Calculated properties

antiperovskite Mn4N (Pm-3m) by r2SCAN → ΔH_f -0.31 eV per atom; vs experiment: formation enthalpy = -30.5 kcal/mol (ε, 298 K)
SrAs2S4 (P1) by r2SCAN → ΔH_f -0.79 eV per atom
Ca4YTe5 (I4/mmm) by r2SCAN+rVV10 → ΔH_f -1.84 eV per atom
CuCo4InTe8 (F-43m) by r2SCAN → ΔH_f -0.14 eV per atom
CdBiAs (P1) by r2SCAN+rVV10 → ΔH_f 0.06 eV per atom
orthorhombic Cu2ZnSiSe4 by HSE06+D3 → ΔH_f -0.51 eV per atom
Nd2Ga2Se (R-3m) by HSE06 → ΔH_f -1.38 eV per atom
SrCu(PO4)F (P212121) by r2SCAN+U → ΔH_f -2.65 eV per atom
CaFeTeO6 (P312) by r2SCAN → ΔH_f -1.80 eV per atom
Sc5Pd4Si6 (Immm) by r2SCAN → ΔH_f -0.99 eV per atom
TaNbO4 (P21) by r2SCAN → ΔH_f -2.83 eV per atom
CaSnF4 (P4/nmm) by r2SCAN → ΔH_f -3.23 eV per atom